Calculated properties

oxygen vacancy with incorporated hydrogen near the interface between amorphous ZrO$_{2}$ and the amorphous Al$_{2}$O$_{3}$ beneath it, d$_{int}$ = 5.2 Å (in a-Al$_{2}$O$_{3}$, from interface #1)
functional: HSE06
remark: one site in one model; a nearby site is lower; a lower state of another sort isn't counted; a lower structure may be missing; the passivant doesn't stay bonded at the defect; binding against interstitial H probably comes from the glass's unlike sites, not an attraction; includes a wider rearrangement of the stack; its depth differs with its charge; not checked against measurements
energy to release H to an interstitial site 4.7 Å into amorphous Al$_{2}$O$_{3}$, Fermi level at mid-gap of amorphous ZrO$_{2}$: 1.51 eV